Calculated properties

interstitial O near the interface of amorphous HfO2 on amorphous In2O3 (1.7 Å into the amorphous HfO2 from interface 2, bonded to 2 In + 1 O at charge +2, bonded to 2 Hf + 1 In at charge -2) was studied in HSE06 (remark: one site in one model; a metastable level; includes a wider rearrangement of the stack; the defect moves or rebonds away from this site; not converged with the cell's size; this method missed its lab check), where its transition level above valence band of amorphous In2O3 (-1/-2) equals 1.14 eV, its transition level below conduction band of amorphous In2O3 (-1/-2) equals 0.90 eV, its transition level above valence band of amorphous HfO2 (-1/-2) equals 1.15 eV and its transition level below conduction band of amorphous HfO2 (-1/-2) equals 4.41 eV.